Computed values

* Mg2Sc2Zr, (001) film, about 11 Å thick (on the ordered crystal's own axes), with Ag for the outermost Mg: vdW-DF-cx (remark: doubtful) work function 3.8 eV
* GaAlP2 [No. 10], (001)-oriented surface, 6.5 Å film: TASK ionization energy 5.8 eV
* alpha′-Ag3In [No. 221]: DFT-r2SCAN density of states within about 0.2 eV of the Fermi level 0.290 states/eV per atom, mean Fermi velocity 12.68 10⁵ m/s
* MgIn6Sn2 [No. 164], (10-11)-oriented surface, 8.2 Å film: DFT-r2SCAN (remark: doubtful: it includes the strain energy of another functional's geometry) surface energy 0.3 J/m2